Crystal & Functional & Remark & VBO (Cu$_2$CdGeTe$_4$ relative to KErTe$_2$) [eV] & CBO (Cu$_2$CdGeTe$_4$ relative to KErTe$_2$) [eV] \\
\hline
I-42m Cu$_2$CdGeTe$_4$(110)/R-3m KErTe$_2$(10-11) heterojunction & r2SCAN+rVV10 with HSE06 band edges & 4f levels left out & 0.23 & -0.89 \\